{"compound": "acid dissociation [Ga(OH)3(H2O)2] ⇌ [Ga(OH)4]⁻ + H2O + H⁺ in aqueous solution", "method": "ωB97M-V/SMD//B3LYP-D4 with 12 explicit outer waters", "remark": "this method missed its lab check; the method's mean absolute error on like measurements is 1.6 log units", "dissociation constant (pKa, 25 °C)": 5.9, "ΔG° of reaction at 25 °C [kJ mol⁻¹]": 33.8}
{"compound": "the gas-phase dissociative ionization e⁻ + CH2FO → CH2F + O⁺ + 2 e⁻", "system": "parent molecule: fluoromethoxy radical", "method": "ωB97M-V//ωB97X-D3(BJ)", "remark": "not checked against measurements; unsure, as CCSD(T) disagrees", "E_th (thermochemical, 0 K) [eV]": 18.22}
{"compound": "monoclinic HfO2", "space_group": "P21/c", "system": "Co on Hf's site, net spin 4 μB at charge -1 and 3 μB at charge -2", "method": "DFT-r2SCAN", "remark": "such values missed their lab check", "ΔE_rel at q = -1, initial geometry q = -2 [eV]": 0.80, "S (q = -1, from the q = -2 geometry)": 17, "effective vibrational energy ħΩ of the charge -1 state along the -1/-2 configuration coordinate [meV]": 39, "ΔE_rel at q = -2, initial geometry q = -1 [eV]": 0.86, "S (q = -2, from the q = -1 geometry)": 18, "effective vibrational energy ħΩ of the charge -2 state along the -1/-2 configuration coordinate [meV]": 39}
{"compound": "gaseous OsO3F", "system": "name: fluorotrioxoosmium", "method": "B2GP-PLYP-D3(BJ)//ωB97X-D3(BJ)", "remark": "not checked against measurements", "vertical IP [eV]": 9.28, "first adiabatic ionization energy [eV]": 8.89, "VEA [eV]": 2.12, "AEA [eV]": 3.32}